When gaseous BH2N(C(CH3)(NCH3))(CH3) (10 Pa partial pressure, N2 buffer gas at 100 Pa) is calculated with unimolecular rate theory on CCSD(T)//PBE0-D3(BJ) (remark: the same calculation in ωB97M-V missed its lab check on main-group rates; faster routes may be missing), the log10 of an upper bound on the summed rates of all one-step unimolecular decomposition channels in s⁻¹ at 100 °C is -17.0, the log10 of an upper bound on the summed rates of all one-step unimolecular decomposition channels in s⁻¹ at 200 °C is -9.5, the log10 of an upper bound on the summed rates of all one-step unimolecular decomposition channels in s⁻¹ at 300 °C is -4.6 and the log10 of an upper bound on the summed rates of all one-step unimolecular decomposition channels in s⁻¹ at 400 °C is -1.1. When gaseous CH2CNCCH (10 Pa partial pressure, N2 buffer gas at 100 Pa) is calculated with unimolecular rate theory on r2SCAN-D4//PBE0-D3(BJ) (remark: the same calculation in ωB97M-V missed its lab check on main-group rates; faster routes may be missing), the log10 of an upper bound on the summed rates of all one-step unimolecular decomposition channels in s⁻¹ at 100 °C is -31.2, the log10 of an upper bound on the summed rates of all one-step unimolecular decomposition channels in s⁻¹ at 200 °C is -20.8, the log10 of an upper bound on the summed rates of all one-step unimolecular decomposition channels in s⁻¹ at 300 °C is -14.1, the log10 of an upper bound on the summed rates of all one-step unimolecular decomposition channels in s⁻¹ at 400 °C is -9.6 and the temperature giving an upper bound of 0.01 s⁻¹ on the total first-order rate constant for one-step unimolecular decomposition is 700 °C.